MACE-MPA-0+D3(BJ) (machine-learned potential) predicts that ScInGaAlO6 (space group R3) has an energy of mixing from In2GaAlO6 and Sc2GaAlO6 in the R3 structure of 6.396 meV/atom.